Calculated properties

Zr3Ga3Al2 (No. 47), (100) plane strained biaxially by +0.75% by DFT (r2SCAN) → D(E) averaged from about 0.2 eV below to about 0.2 eV above EF 0.458 states/eV per atom, energy difference ΔE with respect to the unstrained lattice 1.181 meV atom⁻¹, ⟨σ∥⟩ (tension positive) 1.320 GPa
Pt3Rh2Al (No. 65) by hybrid DFT (HSE06) → calculated bandgap 0.00 eV
Ba2Cd4InSi3 (No. 115) by PET-OMat-S (machine-learned potential) → atomic volume 25.9 Å³/atom
CrAu2 (I4/mmm), +1.2% uniaxial strain along [001] by DFT (LDA) (remark: doubtful) → MAE (positive for easy axis) -0.030 meV atom⁻¹, MAE density (easy axis if positive) -0.307 MJ/m³
ordered Sn0.2Ge0.8S0.6Te0.4 (No. 160), (0001) plane strained biaxially by +0.8% by DFT (PBEsol) → calculated bandgap 0.25 eV
RuNi3Cu4 (No. 115) by PET-OMat-S (machine-learned potential) → softest optical mode frequency at q = 0 (negative if unstable) 121.8 cm^-1
Sn3S4Se2, two-dimensional structure by DFT (LDA) → calculated direct gap Eg,dir 0.877 eV
BaLi2GeS4 (No. 121) by DFT (PBEsol) (remark: without LO-TO splitting) → ω_max(Γ) 380 cm^-1
Ti4W5 (No. 139), +1.2% axial strain in the [100] direction by EAM (force field) → atomic volume 16.7 Å³/atom
ordered Mg0.4Zn0.6S0.4Se0.6 (No. 44), (010) plane strained biaxially by +1% by hybrid DFT (HSE06) → calculated bandgap 2.87 eV
ordered LaTe0.5S0.5 (No. 166) by DFT (PBEsol) → density 6.406 g/cc, average nearest-neighbour interatomic distance 2.976 Å, lattice parameter along the a axis 4.263 Å, unit-cell parameter c 21.61 Å, average La-site bond length (3 nearest neighbors) 2.893 Å
CrSnO2 (No. 194), ↑↑↓↓ spin order by MS0 → calculated bandgap 0.00 eV